According to DFT (r2SCAN), TiBr2Cl [#63] (bands: r2scan) has a frontier d-band width W of 1.03 eV, a dominant hopping parameter t for the frontier d bands of 0.192 eV, a dimension of the network formed by the dominant hoppings tij of 2 and a frontier d-level spread of 0.11 eV.
According to DFT (PBEsol), rutile VO2 [P42/mnm] has a frontier d-band width W of 5.92 eV, a dominant hopping parameter t for the frontier d bands of 0.521 eV and a frontier d-level spread of 3.26 eV.
According to DFT (r2SCAN), double perovskite Cs2KAgF6 (bands: r2scan) has a frontier d-band width W of 0.24 eV, a dominant hopping parameter t for the frontier d bands of 0.029 eV and a frontier d-level spread of 0.00 eV.
At the DFT (PBEsol) level, CsNaNi2F6 [#38] shows a frontier d-band width W of 2.35 eV, a dominant hopping parameter t for the frontier d bands of 0.389 eV and a frontier d-level spread of 0.82 eV.
At the DFT (PBEsol) level, NiBr2 [I41/amd] shows a frontier d-band width W of 2.28 eV, a dominant hopping parameter t for the frontier d bands of 0.396 eV, a dimension of the network formed by the dominant hoppings tij of 2 and a frontier d-level spread of 0.94 eV.
At the DFT (r2SCAN) level, Cs2VBr6 [#139] (bands: r2scan) shows a frontier d-band width W of 0.32 eV, a dominant hopping parameter t for the frontier d bands of 0.035 eV and a frontier d-level spread of 0.02 eV.
At the DFT (r2SCAN) level, Na2GeVO5 [P4/nmm] (bands: r2scan) shows a frontier d-band width W of 0.30 eV, a dominant hopping parameter t for the frontier d bands of 0.023 eV and a frontier d-level spread of 0.00 eV.
At the DFT (r2SCAN) level, CsCuF3 [#15] (bands: r2scan) shows a frontier d-band width W of 0.18 eV, a dominant hopping parameter t for the frontier d bands of 0.016 eV and a frontier d-level spread of 0.00 eV.
According to DFT (r2SCAN), LiRuF6 [#148] (bands: r2scan) has a frontier d-band width W of 0.38 eV, a dominant hopping parameter t for the frontier d bands of 0.042 eV and a frontier d-level spread of 0.02 eV.
According to DFT (PBEsol), RbCuF4 [I4/mcm] has a frontier d-band width W of 2.05 eV, a dominant hopping parameter t for the frontier d bands of 0.371 eV and a frontier d-level spread of 0.38 eV.
At the DFT (PBEsol) level, K2MnCl6 [Fm-3m] shows a frontier d-band width W of 0.38 eV, a dominant hopping parameter t for the frontier d bands of 0.044 eV and a frontier d-level spread of 0.00 eV.
At the DFT (PBEsol) level, MgVO2 [#166] shows a frontier d-band width W of 3.00 eV, a dominant hopping parameter t for the frontier d bands of 0.512 eV and a frontier d-level spread of 0.01 eV.
According to DFT (r2SCAN), Na2MnO4 [#63] (bands: r2scan) has a frontier d-band width W of 0.69 eV, a dominant hopping parameter t for the frontier d bands of 0.067 eV and a frontier d-level spread of 0.08 eV.
According to DFT (PBEsol), CuF2 [#60] has a frontier d-band width W of 2.74 eV, a dominant hopping parameter t for the frontier d bands of 0.320 eV, a dimension of the network formed by the dominant hoppings tij of 3 and a frontier d-level spread of 1.25 eV.
According to DFT (r2SCAN), K2NbI4F2 [I4/mmm] (bands: r2scan) has a frontier d-band width W of 0.46 eV, a dominant hopping parameter t for the frontier d bands of 0.055 eV and a frontier d-level spread of 0.00 eV.
At the DFT (PBEsol) level, BaCuO2 [Cmcm] shows a frontier d-band width W of 0.91 eV, a dominant hopping parameter t for the frontier d bands of 0.078 eV and a frontier d-level spread of 0.00 eV.